First-principles data

## ThHfZr2N4 (R3m)
r²SCAN results
density ρ: 10.33 g cm⁻³
energy above the lowest-energy combination of other phases: 46 meV per atom
cohesive energy of the solid: 7.22 eV/atom
density of states at the Fermi energy: 0.29 per eV per atom

## t-ZrO2
r²SCAN+rVV10 results
density ρ: 6.09 g cm⁻³
energy above the lowest-energy combination of other phases: 20 meV per atom
cohesive energy of the solid: 7.67 eV/atom
experiment: density = 6.1 g/cm³ (tetragonal, high-temperature form); ZrO2 (phase not stated): cohesive energy = 7.573 eV per atom (heats of formation)

## SrSi2(010) surface (Pnma)
r²SCAN+rVV10 results
surface formation energy: 0.72 J/m^2

## Cd2ZnSe2S (Cmc21)
HSE results
theoretical bandgap energy: 2.02 eV

## BiRhTe (P213)
r²SCANh results
magnetization M: 0.00 μB/atom

## Zr3Sn4Sb2 (C2), (20-1) surface
r²SCAN results
surface formation energy: 0.94 J/m^2

## SnGe2O6 (C2/c)
r²SCAN results
bulk modulus K: 78 GPa

## CdSiP2 (I-42d)
HSE results
theoretical E_g (direct): 2.01 eV
experiment: smallest direct gap = 2.71 eV (300 K, reflectance spectra)

## Cu2CdSnTe2S2(100) surface (C2)
r²SCAN results
remark: may be polar
surface formation energy: 0.72 J/m^2

## C2H2N6 (P2_1/c), point defect O_N
the study of a defect in HSE06 (on r²SCAN+rVV10's structures) results
defect acceptor ionization energy E_A − E_V calculated with HSE06: 3.76 eV
HSE06 depth of the defect's deepest level from the nearer band edge: 1.52 eV
impurity donor depth below the bottom of the conduction band with the HSE06 hybrid functional: 2.94 eV

## MoB (I41/amd)
r²SCAN results
adsorption energy E_ads of H at the r2SCAN level: -0.23 eV
E_ads of OH (r2SCAN): -0.56 eV
difference in adsorption energy (H minus OH) at the r2SCAN level: 0.32 eV

## half-Heusler HfIrSb (F-43m)
r²SCAN results
density ρ: 13.09 g cm⁻³
energy above the lowest-energy combination of other phases: -280 meV per atom
cohesive energy of the solid: 6.39 eV/atom

## LiBa12Au7 (R-3), no spin
r²SCAN results
heat of formation: -0.55 eV/atom

## Ta2NbIr(110) surface (Fm-3m)
the study of adsorption in HSE06+D4 (starting from r²SCAN's structures) results
hydrogen adsorption energy E_ads at the HSE06-D4 level: -1.13 eV
E_ads of CH3 (HSE06+D4): -0.48 eV
difference in adsorption energies (H minus CH3) at the HSE06-D4 level: -0.66 eV

## CsTmCdTe3 (Cmcm)
HSE results
remark: 4f levels left out
theoretical E_g (direct): 2.27 eV
experiment: band gap = 2.01 eV (orthorhombic)

## LiCrSi2O6 (C2/c)
HSE results
heat of formation: -2.70 eV/atom